Compound; Space group; Case; Theory; Remark; A_iso(¹⁷⁷Hf) [MHz]; Axial part (A∥ − A_iso)/2 of the ¹⁷⁷Hf hyperfine tensor [MHz]
HfSiO4; I41/amd, #141; N substitutional on O, charge 0, spin 1/2, about Cs symmetry, nucleus: Hf with 7 O at 2.10 to 2.29 Å and 1 N at 2.16 Å, 2.16 Å from the atom with the most spin; PBEsol on HSE06 geometries; the isotropic part lacks core polarization; -20.2; -0.94
monoclinic HfO2; -; Ni in an interstitial position, charge +1, spin 1/2, about Ci symmetry, nucleus: Hf with 7 O at 2.08 to 2.24 Å and 1 Ni at 2.48 Å, 2.48 Å from the atom with the most spin, mean of 2 alike; DD-PBE0 on HSE06 geometries; "hardly checked against measurements for such a metal; the isotropic part lacks core polarization"; -8.59; -0.66
ordered Hf0.5Zr0.5O2; Pc, #7; vacant O site, polar orthorhombic phase, Hf and Zr in alternate (001) planes, charge -1, spin 1/2, on the O site with 2 Hf and 2 Zr at a mean 2.19 Å, about C1 symmetry, nucleus: Hf with 6 O at 2.05 to 2.21 Å, 3.26 Å from the atom with the most spin; hybrid DFT (HSE06); "hardly checked against measurements for such a metal; the isotropic part lacks core polarization"; -9.52; 3.73
alpha-quartz SiO2; -; Hf substitutional on Si complexed with a native O interstitial, charge -1, spin 1/2, about C1 symmetry, nucleus: Hf with 5 O at 1.94 to 2.05 Å, part of the defect, 2.04 Å from the atom with the most spin; PBEsol on HSE06 geometries; the isotropic part lacks core polarization; -32.1; 1.11